Computed values

[DFT-r2SCAN] SrPd6Si6 (Ibam, orthorhombic): imaginary part of the interband dielectric function at 0.5 eV = 34, imaginary part of the interband dielectric function at 0.75 eV = 35, imaginary part of the interband dielectric function at 1 eV = 40, imaginary part of the interband dielectric function at 1.25 eV = 30, imaginary part of the interband dielectric function at 1.5 eV = 25, imaginary part of the interband dielectric function at 2 eV = 19
[DFT-r2SCAN] Co2TiGa (Fm-3m): imaginary part of the interband dielectric function at 0.5 eV = 13, imaginary part of the interband dielectric function at 0.75 eV = 12, imaginary part of the interband dielectric function at 1 eV = 13, imaginary part of the interband dielectric function at 1.25 eV = 13, imaginary part of the interband dielectric function at 1.5 eV = 15, imaginary part of the interband dielectric function at 2 eV = 21
[DFT-r2SCAN] SrIrAuGa2 (P4/nmm, tetragonal): imaginary part of the interband dielectric function at 3 eV = 6.6, imaginary part of the interband dielectric function at 5 eV = 4.4
[DFT-r2SCAN] Ce2VWN6 (P2_1/c, monoclinic): imaginary part of the interband dielectric function at 0.5 eV = 17, imaginary part of the interband dielectric function at 0.75 eV = 14, imaginary part of the interband dielectric function at 1 eV = 12, imaginary part of the interband dielectric function at 1.25 eV = 12, imaginary part of the interband dielectric function at 1.5 eV = 16, imaginary part of the interband dielectric function at 2 eV = 17
[DFT-r2SCAN] Ca2IrBiN (P4/mmm): imaginary part of the interband dielectric function at 3 eV = 6.4, imaginary part of the interband dielectric function at 5 eV = 6.4
[DFT-r2SCAN] La5PtAg4 (P4/mmm, tetragonal): imaginary part of the interband dielectric function at 3 eV = 7.5, imaginary part of the interband dielectric function at 5 eV = 6.3
[DFT-r2SCAN] Mg2NiAu (P4/mmm, tetragonal): imaginary part of the interband dielectric function at 3 eV = 8.7, imaginary part of the interband dielectric function at 5 eV = 3.2
[r²SCAN+rVV10] Ba2AlSb2 (Ibam, orthorhombic): imaginary part of the interband dielectric function at 0.5 eV = 15, imaginary part of the interband dielectric function at 0.75 eV = 12, imaginary part of the interband dielectric function at 1 eV = 6.1, imaginary part of the interband dielectric function at 1.25 eV = 3.6, imaginary part of the interband dielectric function at 1.5 eV = 2.5, imaginary part of the interband dielectric function at 2 eV = 5.6
[DFT-r2SCAN] Au6Al2Sn (C2/m, monoclinic): imaginary part of the interband dielectric function at 3 eV = 8.7, imaginary part of the interband dielectric function at 5 eV = 4.8
[DFT-r2SCAN] Pr2Ni3Ge5 (Ibam, orthorhombic): imaginary part of the interband dielectric function at 3 eV = 14, imaginary part of the interband dielectric function at 5 eV = 11
[DFT-r2SCAN] Zn4Al (I4/m, tetragonal): imaginary part of the interband dielectric function at 0.5 eV = 126, imaginary part of the interband dielectric function at 0.75 eV = 30, imaginary part of the interband dielectric function at 1 eV = 12, imaginary part of the interband dielectric function at 1.25 eV = 6.5, imaginary part of the interband dielectric function at 1.5 eV = 4.1, imaginary part of the interband dielectric function at 2 eV = 2.7
[DFT-r2SCAN] La3Mg4Pt4 (Immm, orthorhombic): imaginary part of the interband dielectric function at 3 eV = 11, imaginary part of the interband dielectric function at 5 eV = 6.0
[r²SCAN+rVV10] Ag4GeSb3Te8 (R-3m, rhombohedral): imaginary part of the interband dielectric function at 0.5 eV = 1.8, imaginary part of the interband dielectric function at 0.75 eV = 4.6, imaginary part of the interband dielectric function at 1 eV = 14, imaginary part of the interband dielectric function at 1.25 eV = 27, imaginary part of the interband dielectric function at 1.5 eV = 44, imaginary part of the interband dielectric function at 2 eV = 53
[DFT-r2SCAN] FeCoGa2 (I4/mmm, tetragonal): imaginary part of the interband dielectric function at 3 eV = 12, imaginary part of the interband dielectric function at 5 eV = 11
[DFT-r2SCAN] Sc5Sb4As (I4/mmm, tetragonal): imaginary part of the interband dielectric function at 3 eV = 14, imaginary part of the interband dielectric function at 5 eV = 7.3
[DFT-r2SCAN] LaYZn2Ga2 (P3m1, trigonal): imaginary part of the interband dielectric function at 3 eV = 13, imaginary part of the interband dielectric function at 5 eV = 9.4
[DFT-r2SCAN] Ca2PdCu3Sn4 (P-4m2): imaginary part of the interband dielectric function at 3 eV = 11, imaginary part of the interband dielectric function at 5 eV = 6.2
[DFT-r2SCAN] PdPt7Ge2Bi2 (I4/mmm, tetragonal): imaginary part of the interband dielectric function at 3 eV = 11, imaginary part of the interband dielectric function at 5 eV = 5.8
[DFT-r2SCAN] Sc4AuGaO (Cmcm, orthorhombic): imaginary part of the interband dielectric function at 3 eV = 13, imaginary part of the interband dielectric function at 5 eV = 6.3
[DFT-r2SCAN] La3RhPdPtSn3 (P-6, hexagonal): imaginary part of the interband dielectric function at 0.5 eV = 17, imaginary part of the interband dielectric function at 0.75 eV = 12, imaginary part of the interband dielectric function at 1 eV = 21, imaginary part of the interband dielectric function at 1.25 eV = 23, imaginary part of the interband dielectric function at 1.5 eV = 30, imaginary part of the interband dielectric function at 2 eV = 20
[DFT-r2SCAN] Ti2Ge (I4/mcm, tetragonal): imaginary part of the interband dielectric function at 3 eV = 13, imaginary part of the interband dielectric function at 5 eV = 13
[DFT-r2SCAN] LiCeGe2 (Pnma, orthorhombic): imaginary part of the interband dielectric function at 3 eV = 17, imaginary part of the interband dielectric function at 5 eV = 8.3
[DFT-r2SCAN] Pd2Pt2Sn (C2/m, monoclinic): imaginary part of the interband dielectric function at 3 eV = 10, imaginary part of the interband dielectric function at 5 eV = 6.8
[DFT-r2SCAN] NdPd3S4 (Pm-3n, cubic): imaginary part of the interband dielectric function at 3 eV = 9.1, imaginary part of the interband dielectric function at 5 eV = 8.2
[r²SCAN+rVV10] YSc5Sb6 (C2/m, monoclinic): imaginary part of the interband dielectric function at 3 eV = 14, imaginary part of the interband dielectric function at 5 eV = 8.0
[DFT-r2SCAN] Pt3Zn (I4/mmm, tetragonal): imaginary part of the interband dielectric function at 0.5 eV = 65, imaginary part of the interband dielectric function at 0.75 eV = 62, imaginary part of the interband dielectric function at 1 eV = 74, imaginary part of the interband dielectric function at 1.25 eV = 61, imaginary part of the interband dielectric function at 1.5 eV = 46, imaginary part of the interband dielectric function at 2 eV = 36
[DFT-r2SCAN] Ta4MnFe3 (P4/mmm): imaginary part of the interband dielectric function at 0.5 eV = 53, imaginary part of the interband dielectric function at 0.75 eV = 28, imaginary part of the interband dielectric function at 1 eV = 22, imaginary part of the interband dielectric function at 1.25 eV = 28, imaginary part of the interband dielectric function at 1.5 eV = 27, imaginary part of the interband dielectric function at 2 eV = 29
[DFT-r2SCAN] NbRhP (Pnma, orthorhombic): imaginary part of the interband dielectric function at 3 eV = 20, imaginary part of the interband dielectric function at 5 eV = 11
[DFT-r2SCAN] Ca3Pt4Ge4 (Immm): imaginary part of the interband dielectric function at 0.5 eV = 40, imaginary part of the interband dielectric function at 0.75 eV = 30, imaginary part of the interband dielectric function at 1 eV = 18, imaginary part of the interband dielectric function at 1.25 eV = 15, imaginary part of the interband dielectric function at 1.5 eV = 14, imaginary part of the interband dielectric function at 2 eV = 15
[DFT-r2SCAN] NiZn8 (I4/mmm, tetragonal): imaginary part of the interband dielectric function at 0.5 eV = 49, imaginary part of the interband dielectric function at 0.75 eV = 49, imaginary part of the interband dielectric function at 1 eV = 43, imaginary part of the interband dielectric function at 1.25 eV = 44, imaginary part of the interband dielectric function at 1.5 eV = 37, imaginary part of the interband dielectric function at 2 eV = 19
[DFT-r2SCAN] Sr3GaTi2O9 (P-3m1, trigonal): imaginary part of the interband dielectric function at 3 eV = 0.04, imaginary part of the interband dielectric function at 5 eV = 5.0
[DFT-r2SCAN] Zr2MnAl (P4/mmm, tetragonal): imaginary part of the interband dielectric function at 0.5 eV = 47, imaginary part of the interband dielectric function at 0.75 eV = 49, imaginary part of the interband dielectric function at 1 eV = 49, imaginary part of the interband dielectric function at 1.25 eV = 54, imaginary part of the interband dielectric function at 1.5 eV = 34, imaginary part of the interband dielectric function at 2 eV = 18